| compound | space group | method | remark | net moment [μB/atom] |
|---|---|---|---|---|
| PrRhCd2 | Cmcm | r²SCAN | 4f moments left out | 0.00 |
| TlAgO2 | R-3m | r2SCAN+rVV10 | - | 0.00 |
| Mo5SiB2 | I4/mcm | r²SCAN | - | 0.00 |
| L11 PdPt | R-3m | r2SCAN+rVV10 | the magnetic order is undecided | 0.33 |
| MnFe6Al5 | Cmmm | r²SCAN | - | 0.00 |
| Cu2CdGeTe3S | Cm | HSE | - | 0.00 |
| LaMg4In2 | Pnnm | r²SCAN | - | 0.00 |
| LiBaSb | P63/mmc | r²SCAN | - | 0.00 |
| ordered Sr0.9375Ca0.0625GeO3 | Fm-3m | r2SCANh | - | 0.00 |
| CePd3Se4 | Pm-3n | r2SCAN+rVV10 | the magnetic order is undecided | 0.00 |
| Y12In11AlS36 | Pm | HSE06+D3 | - | 0.00 |
| La2ThB6C3 | R-3m | r²SCAN | - | 0.00 |